Computed values

[NbOF3(H2O)2](aq), singlet state, distorted octahedral geometry by B3LYP-D4/C-PCM with no outer waters -> d_min(Nb–F) 1.910 Å, length of the longest niobium–fluorine bond 1.926 Å, Nb–oxo bond length 1.721 Å, min. Nb–water bond length 2.237 Å, Nb–H2O bond length (max) 2.412 Å